DFT results

DFT-PBEsol gives Nb7SrO9 (P4/mmm) a DOS near EF (about ±0.4 eV) of 0.290 states/eV per atom. DFT-r2SCAN gives GaPd5Mn (P4/mmm) a DOS near EF (about ±0.4 eV) of 0.612 states/eV per atom, a spin polarization near the Fermi level of -6.67 % and a largest local magnetic moment (spin contribution) of 4.102 Bohr magnetons. DFT-r2SCAN predicts that the point defect V_Zr[0] (15-fold site) in FeZr10Sb5 (C2) (calculated in a cell of 32 atoms) has a DOS near EF (about ±0.4 eV) of 0.777 states/eV per atom, a spin polarization near the Fermi level of -0.75 %, a net spin magnetic moment per cell of 4.691 Bohr magnetons and a largest local magnetic moment (spin contribution) of 2.804 Bohr magnetons. DFT-r2SCAN predicts that the point defect V_S[0] in Ti4SiC2S (P-6m2) (calculated in a cell of 32 atoms) has a DOS near EF (about ±0.4 eV) of 0.415 states/eV per atom. LDA+SOC gives the point defect P_N (site 3 of 3) in W5Nb2C2N5 (P-6m2) (20% P-doped) a DOS near EF (about ±0.4 eV) of 0.324 states/eV per atom. r²SCAN+SOC gives the point defect Hg_In in InIr4Ti3 (P4/mmm) (1 out of 4) a DOS near EF (about ±0.4 eV) of 0.568 states/eV per atom. DFT-r2SCAN predicts that CrMo4Ta3 (P4/mmm) has a DOS near EF (about ±0.4 eV) of 0.567 states/eV per atom. DFT-PBEsol predicts that ordered Mg4AuCu2Al0.5Ga0.5 (P2/m) has a DOS near EF (about ±0.4 eV) of 0.296 states/eV per atom. DFT-PBEsol predicts that Ir8V (I4/mmm) has a DOS near EF (about ±0.4 eV) of 0.884 states/eV per atom. DFT-PBEsol gives Cd6S5Se (Pmmm) a DOS near EF (about ±0.4 eV) of 0.223 states/eV per atom. MS-B86bl predicts that AlAu (P-6m2) has a DOS near EF (about ±0.4 eV) of 0.296 states/eV per atom. DFT-HSE06 gives the point defect S_Cl in CuSr2O2Cl2 (I4/mmm) (1 out of 10) a DOS near EF (about ±0.4 eV) of 0.106 states/eV per atom.